According to DD-PBE0 on HSE06 geometries, the aluminum–silicon complex (AlGe–SiGe) in α-quartz germania (charge +1, spin 1, about C1 symmetry, nucleus: O with 1 Si at 1.60 Å and 1 Ge at 1.76 Å, 5.33 Å from the atom with the most spin) has a ¹⁷O A<sub>iso</sub> of -1.57 MHz, an A<sub>dip</sub>(¹⁷O) (A∥ = A<sub>iso</sub> + 2A_dip) of -5.46 MHz, an electric quadrupole interaction constant eQV_zz/h of O-17 of -6.40 MHz and a spin density integrated over the atom's Voronoi cell of 0.057 electrons.
At the LC-ωPBE-D3(BJ)/SMD//B3LYP-D4 level, Si–O bond cleavage by H<sub>3</sub>PO<sub>4</sub> in the low-k organosilicate cluster model Si(CH<sub>3</sub>)(OH)<sub>2</sub>-OSiH<sub>3</sub> in aqueous solution (6 further explicit waters, etchant at 1 mol/L, associative path) (remark: this method missed its lab check; the change with temperature is unreliable) shows a decadic logarithm of the Eyring–Polanyi rate per bond in s⁻¹ at 80 °C with etchant at 1 mol dm⁻³ of 0.8 and a decadic logarithm of the Eyring–Polanyi rate per bond in s⁻¹ at 160 °C with etchant at 1 mol dm⁻³ of 1.2.
At the TASK level, a silicon dangling bond bonded to three N with Sb substituted for the silicon atom, near the interface of Si<sub>3</sub>N<sub>4</sub> on the polar faces of GaN (5.1 Å into the amorphous Si3N4 from interface 2, the N face, (000-1), of GaN against Si3N4) (remark: one site in one model; one charge is only metastable; the glass itself may hold the carrier; the carrier is trapped on other atoms nearby; the same calculation in HSE06 missed its lab check) shows a defect transition level (+1/0) above E<sub>V</sub> of GaN of 0.30 eV.
At the TASK level, O vacancy with added Cl near the amorphous HfO<sub>2</sub>/amorphous SiO<sub>2</sub> interface (2.7 Å into the amorphous HfO2 from interface 1) (remark: one site in one model; a metastable level in HSE06; the glass itself may hold the carrier; the same calculation in HSE06 missed its lab check) shows an ε(-1/-2) − E<sub>VBM</sub>, a-HfO<sub>2</sub> of 4.37 eV and an ε(-2/-3) − E<sub>VBM</sub>, a-HfO<sub>2</sub> of 4.66 eV.